DFT results

Task: estimate the r2SCAN result for a (21-30)-oriented ZrNb3N4 surface (#187).
Answer: surface energy 2.74 J/m2